DFT results

Crystal, Space group, System, Theory, Remark, Result, lab value
ordered In0.5Ga0.5Te, "R-3m, rhombohedral", "zinc incorporated on the gallium sublattice (Zn(Ga)), site fraction 1/7", PBEsol, -, DOS within ~0.4 eV of E_F 0.385 states/eV per atom, -
PbCdTe2, R3m, -, PBE+D3(BJ), -, hole eff. mass (directional harmonic avg.) 0.342 m₀; VRH shear modulus G 5.68 GPa; VRH Young's modulus 15.38 GPa; elastic constant C11 36.05 GPa; elastic constant C12 13.52 GPa, -
ordered Hf0.4Zr0.2Ti0.4N, "C2/m, monoclinic", -, AM05, -, DOS within ~0.4 eV of E_F 0.392 states/eV per atom, -
ordered In0.5Al0.5N(11-20), "P3m1, trigonal", 10.0 Å slab, PBE, -, mean nearest-neighbour (NN) spacing 1.933 angstrom; film thickness measured between the outermost atomic centers 8.768 angstrom; separation of the closest pair of atoms 1.820 angstrom, -
Bi2FeAlO6, "R3, rhombohedral", "titanium incorporated on the bismuth sublattice (Ti(Bi)) (site 2 of 2), site fraction 1/8", PBEsol, not the ground state, net spin magnetization integrated over the cell 19 μB; largest atomic spin magnetic moment 3.896 μB, -
HfZrCN, "R3m, rhombohedral", "sulfur incorporated on the carbon sublattice (S(C)), site fraction 1/7", LDA, -, DOS within ~0.4 eV of E_F 0.240 states/eV per atom, -
wurtzite gallium phosphide(11-20), -, 3.8 Å slab, rSCAN, -, electron affinity χ 3.86 eV, "GaP (zincblende, F-43m): electron affinity = 3.8 eV (298 K)"
rock salt hafnium carbide, "Fm-3m, cubic", -, rSCAN, doubtful, DOS within ~0.4 eV of E_F 0.121 states/eV per atom, -
HfOTe(11-20), "P3m1, trigonal", 5.3 Å slab, optB88-vdW, -, VBM depth below vacuum 5.38 eV, -
HfSnSe2Te2, Pm, "sheet, 1 layer", PBE+D3(BJ), -, E_f -0.52 eV per atom, -
ordered Zr0.5Ti0.5O2(1 0 0), "I-4m2, tetragonal", 3.9 Å slab, PBEsol, -, electron affinity χ 3.56 eV, -
AuBe, P213, "(001) surface, 7.0 Å film", PBEsol+D3(BJ), -, work function Φ 4.31 eV, -